According to CCSD(T)//PBE0-D3(BJ), the gas-phase reaction [ZnH(vinyl)]2 → 2 ZnH(vinyl) (remark: not checked against measurements) has a ΔH_298K of dissociation of 46.3 kJ mol⁻¹.
At the ωB97M-V//PBE0-D3(BJ) level, the gas-phase reaction [CdBr2]2 → 2 CdBr2 (remark: not checked against measurements) shows a ΔH_298K of dissociation of 87.8 kJ mol⁻¹, a Gibbs energy change on reaction at 298 K and 1 bar of 49 kJ mol⁻¹, a Gibbs energy change on reaction at 500 K and 1 bar of 20 kJ mol⁻¹ and a Gibbs energy change on reaction at 700 K and 1 bar of -9 kJ mol⁻¹.
According to ωB97M-V//PBE0-D3(BJ), the gas-phase reaction [Ba(OtBu)2]2 → 2 Ba(OtBu)2 (remark: not checked against measurements) has a ΔH_298K of dissociation of 231.1 kJ mol⁻¹, a Gibbs energy change on reaction at 298 K and 1 bar of 158 kJ mol⁻¹, a Gibbs energy change on reaction at 500 K and 1 bar of 106 kJ mol⁻¹ and a Gibbs energy change on reaction at 700 K and 1 bar of 54 kJ mol⁻¹.
At the PBE0-D3(BJ) level, the gas-phase reaction [Sb(OtBu)3]2 → 2 Sb(OtBu)3 (remark: not checked against measurements; the dimer is a loose pair) shows a ΔH_298K of dissociation of 39.2 kJ mol⁻¹ and a reaction entropy ΔS<sub>r</sub> (298 K, 1 bar) of 212 J/(mol K).